| formula | space group | system | theory | remark | result |
|---|---|---|---|---|---|
| second intermediate in the aqueous cleavage of the Si-O bond of Si(OH)2F-OSi(OH)3 (a cluster model of SiO2) by water (helped by H3PO4) | - | 3 further explicit waters, etchant at 1 mol/L, associative path; at this point: adduct | B3LYP-D4/C-PCM | - | Si-O bond distance (bond to the leaving group) 1.958 Å |
| Mo(110)-mediated dissociation MoO(N(CH3)2)_ad → Mo(N(CH3)2)_ad + O_ad | - | - | RPBE//rev-vdW-DF2 | this method puts whole depositions too far uphill | ΔE of reaction with adsorbates at infinite separation -0.02 eV |
| the gas-phase dissociation c-C4F7 → C4F6 (SMILES FC1(F)[C]C(F)(F)C1(F)F) + F | - | parent molecule: heptafluorocyclobutyl radical | r²SCAN-D4//ωB97X-D3(BJ) | not checked against measurements | ΔE_diss(0 K) 5.18 eV |
| amorphous oxide with a metal composition of In:Ga:Zn = 3:1:2 | - | O atom (neighbours Ga at 1.79 Å (which has 4 O), Zn at 1.94 Å (4 O), Zn at 2.05 Å (4 O)), no defects, quench #4, broadening = 1 eV, energy calibrated to expt. ZnO peak | LAK with a full core hole on r²SCAN geometries | not checked against measurements; a learned potential made the glass | peak absorption cross section at the oxygen K edge (1st peak out of 3) 1.01 Mb; σ_peak (O K-edge, 2nd of 3 peaks) 0.90 Mb; O K-edge NEXAFS cross section at the 3rd of 3 maxima 0.65 Mb |
| amorphous InGaZnO4 of low density (5.24 g/cm³) | - | mean spectrum of 8 random O atoms, defect-free, quenched sample 1, 1 eV broadening, energy scale calibrated to ZnO's measured peak | LAK with a full core hole on r²SCAN geometries | such values missed their lab check; a learned potential made the glass | O K-edge absorption threshold (taken at a cross-section of 0.25 Mb) 531.68 eV; normalized first moment of the O K-edge XAS spectrum over 528–548 eV 538.52 eV; energy position of peak 1 of 2 in the O K-edge X-ray absorption near-edge structure 534.1 eV; O K-edge absorption peak energy (2nd of 2 peaks) 539.2 eV |
| bare W(110) surface | - | reaction ethanedithiol → S* + C2H4* + S* + H* + H* (in which further bonds part too; ethanedithiol = 1,2-ethanedithiol), 1.13 nm² surface unit cell | r²SCAN+rVV10 | other bonds change too; the saddle covers only part of the step; the saddle may be that of another motion | dTS(C–S) of the bond cleaved in the reaction 1.87 Å; lower bound on the magnitude of the imaginary vibrational frequency at the transition state 1023 cm⁻¹ |
| gas-phase ion-pair formation e⁻ + AsH2(OSiMe3) → AsH2⁻ + OSiMe3⁺ (rearranged) + e⁻ | - | - | ωB97M-V//ωB97X-D3(BJ) | not checked against measurements | thermochemical threshold Eth(0 K) 8.16 eV |
| Al(CH3)2Cl2* + TiCl3* -> Ti(CH3)Cl3* + Al(CH3)Cl2* on γ-TiAl(110) with Al termination | - | - | harmonic transition-state theory on rev-vdW-DF2 | this method missed its lab check on barriers; the saddle is only one stage's, and another may be higher; DFT didn't follow the whole path; the saddle is mainly another motion than the bond's breaking | log10(kf/s⁻¹) at 200 °C, per site at unit coverages 3.8; log10(kf/s⁻¹) at 300 °C, per site at unit coverages 5.1; log10(kf/s⁻¹) at 400 °C, per site at unit coverages 5.9; log₁₀(k_−1/s⁻¹), reverse step, per site with θ = 1 for each reacting adsorbate, T = 300 °C 1.2 |
| gas-phase dissociation ZnHPh → ZnH + Ph | - | - | PBE0-D3(BJ)//ωB97X-D3(BJ) | not checked against measurements | ΔE_diss(0 K) 3.36 eV |
| rearranged model of NH2- and NH-bearing amorphous Si3N4 with Br replacing NH2 at an areal density of 2.6 nm⁻² | - | reaction NH2(surface) + 1/2 Br2(g) → Br(surface) + 1/2 N2(g) + H2(g), surface unit cell of 1.16 nm² | RPBE//r²SCAN+rVV10 | not checked against measurements; its edge-sharing tetrahedra may be unusually reactive; one patch of a glass that a learned potential made | mean differential reaction energy over the range from zero to this coverage 0.00 eV |
| ZrO2 in the tetragonal P42/nmc phase with 6.25% yttrium and 6.25% tantalum substitution on the cation sublattice | - | no applied stress, one SQS realization with cell contents Zr28Y2Ta2O64 | HSE06 hybrid DFT | not checked against measurements | ⟨ε∞⟩ 4.70 |
| amorphous oxide with a metal composition of In:Ga:Zn = 2:1:3 | - | O atom (neighbours Zn at 1.86 Å (which has 3 O), In at 2.15 Å (6 O), In at 2.17 Å (6 O), In at 2.31 Å (5 O); 2.54 Å from the defect) at an O vacancy (charge 0; the missing O was bonded to 2 In, 1 Ga and 1 Zn; nearest metals Ga at 1.7 Å, In at 2.1 Å, In at 2.4 Å, Zn at 2.7 Å and Zn at 2.9 Å) | r2SCAN meta-GGA | such values missed their lab check; a learned potential made the glass; it may ionize in a larger cell | ¹⁷O QCC (C_Q) 2.28 MHz; electric-field-gradient (EFG) asymmetry η 0.70 |
| zinc-blende CdS | F-43m | Ni on Cd's site | HSE06 hybrid DFT | - | nearest-neighbour Ni–S distance, charge state 0 2.36 Å; off-centre displacement of the Ni atom at charge 0 0.08 Å |
| β-gallium oxide | C2/m, monoclinic | Ca(Ga) defect, energetically preferred configuration in each charge state | DD-r²SCAN | not checked against measurements | min eig(Pij), elastic dipole tensor, q = -1, EF − E_VBM = 0 (positive for expansion) 13.1 eV; middle principal elastic dipole moment at charge -1, Fermi level at VBM (sign convention: positive expands the crystal) 14.9 eV; most positive principal value of the elastic dipole tensor for charge state -1, Fermi level pinned at the VBM (positive for an expansive defect) 18.5 eV |
| a-HfO2 (6.7 OH/nm²) | - | O atom (bonded to N) of intact adsorbed N2O, adsorbed at an areal density of 0.84/nm² | HSE06 ΔSCF on r²SCAN+rVV10 geometries | its lab check passed, but had no case like this; one small patch, and a learned potential made the glass; less sure, as electrons probably drifted into a level that the hole pulls down | EB(O 1s) (adsorbate-free surface E_vac = 0, calibrated to one experimental line) 540.20 eV; O 1s core-level shift with respect to the substrate line 5.85 eV |
| In-Ga-O in the amorphous phase (In:Ga at. ratio 3:1) | - | Ga atom (neighbours O at 1.81, 1.82, 1.85 and 1.91 Å; nearest metal In at 3.05 Å; 3.91 Å from the defect) at interstitial H (charge +1; as a hydroxyl; nearest metals In at 2.8 Å, Ga at 2.9 Å, In at 2.9 Å, In at 3.1 Å and In at 3.1 Å) | LAK ΔSCF on r²SCAN geometries | not checked against measurements; a learned potential made the glass; includes a lasting rearrangement of the glass; without the cell's charged background, about 0.2 eV higher per unit of positive charge | ΔBE(Ga 2p) relative to the Ga mean in the defect-free film 0.20 eV |
| decomposition of adsorbed CCHC(CC)CHCHCC to adsorbed CCHCCHCHCC and adsorbed C2 on the Ru(0001) surface | - | - | rev-vdW-DF2 | - | C···C distance in the TS, breaking bond 2.10 Å; magnitude of the TS imaginary frequency with the slab atoms held fixed 279 cm⁻¹; net charge on the adsorbate at the saddle point (Bader partitioning) -2.13 e; change in forward activation energy on including zero-point energy -0.07 eV |
| dihafnium silicide | I4/mcm, tetragonal | Hf(i) defect | PBEsol + defect scattering theory | not checked against measurements; another form has nearly the same energy | isotropic average of the dilute-limit defect resistivity per at.% 47.2 μΩ cm per at.% |
| substitutional In on one Al site 1.1 Å below the Al-terminated Al3Ti(110) surface | - | - | rev-vdW-DF2 | this method missed its lab check on pure metals; reference state: not fully relaxed | energy of the impurity at this site relative to the same kind of site 4.0 Å deep (negative means more stable here) -0.39 eV |
| decomposition of surface-bound N2H4 to surface-bound NH2NH and H on Rh(111) with 7.9 coadsorbed NH per nm² | - | 1.01 nm² surface supercell | rev-vdW-DF2 | this method missed its lab check on clean surfaces' barriers; the layer rearranges into a higher form than its reference, and a lower one may exist | forward barrier Ea,fwd, referenced to the adsorbed reactant 1.23 eV; reverse activation barrier from the separately adsorbed products 0.50 eV; transition-state energy relative to the gas-phase reactant 0.69 eV; ΔETS relative to the clean surface (gas-phase reference for both) 1.42 eV |
| bare Cu(111) surface | - | reaction HfCp(NMe2)3 → Hf(C5H5)(NMe2)2* + NMe2* (HfCp(NMe2)3 = (cyclopentadienyl)tris(dimethylamido)hafnium) at a full inhibitor layer of butyl(dimethylamino)dimethylsilane (bound by SiMe2(nBu)(NMe2) → SiC8H20N* + ½ H2; 1.3 per nm²), less one molecule per cell,, 1.48 nm² surface unit cell | r²SCAN+rVV10 | the inhibitors move aside, over an unknown barrier | q_Bader of the reacting Hf atom at the transition state 2.20 e; q_Bader of the reacting N atom at the transition state -1.10 e |
| interstitial O in amorphous In-Ga oxide (In:Ga = 1:2) | - | at a site where it rests at charge 0 as a peroxide ion, with O bonded to Ga at 1.95 Å, In at 2.18 Å, and O bonded to In at 2.14 Å, In at 2.15 Å | HISS | a learned potential made the glass; not checked against measurements, and a related check on crystals missed; one site in one model; includes a lasting rearrangement of the glass | trap depth Ec − Et (2-/0) 1.34 eV; trap level Et − Ev (2-/0) 2.67 eV |
| pentaniobium trisilicide | I4/mcm, tetragonal | r2SCAN-relaxed structure | r²SCAN + Boltzmann transport with a constant relaxation time | this method missed its lab check on Hall coefficients for a constant mean free path | low-field ordinary Hall constant at 295 K for a field applied along the a direction (positive if hole-like) -5.22 ×10⁻¹⁰ m³/C; weak-field ordinary Hall constant at 295 K for a c-axis field (positive if hole-like) -8.40 ×10⁻¹⁰ m³/C; directionally averaged low-field Hall coefficient R0 at T = 295 K -6.28 ×10⁻¹⁰ m³/C |
| low-cristobalite SiO2 (101) facet terminated by single silanols at 4.9/nm² | - | C atom (in C7H9O2Si; bonded to H and 2 C; one of 5 alike) of the adsorbed product of the step O-SiPh(OMe)2* + H2O → O-SiPh(OH)(OMe)* + MeOH (earlier: SiPh(OMe)3 binds at O-H and loses OMe as MeOH), adsorbed at an areal density of 0.61/nm² | r²SCAN ΔSCF on r²SCAN+rVV10 geometries | not checked against measurements; the product may have lower forms | core-level C 1s binding-energy shift (relative to C bonded to H and 2 C in gaseous SiPh(OMe)3, 1.39 and 1.40 Å from its heavy neighbours) 0.16 eV; initial-state part of the C 1s shift (relative to C bonded to H and 2 C in gaseous SiPh(OMe)3, 1.39 and 1.40 Å from its heavy neighbours) 0.55 eV; final-state (screening) part of the C 1s shift (relative to C bonded to H and 2 C in gaseous SiPh(OMe)3, 1.39 and 1.40 Å from its heavy neighbours) -0.39 eV |